Formula  System  Functional  Remark  Stable charge with the Fermi level at the VBM of amorphous InGaZnO4 [e]  Stable charge with the Fermi level at the CBM of amorphous InGaZnO4 [e]
an O vacancy near the interface of amorphous SiO2 on amorphous InGaZnO4  4.2 Å into the amorphous InGaZnO4 from interface 1, at a site bonded to 1 Ga + 2 In  DFT-HSE06  one site in one model; shallow levels aren't counted; a nearby site is lower; a lower state of another sort isn't counted; a lower structure may be missing  2  0.00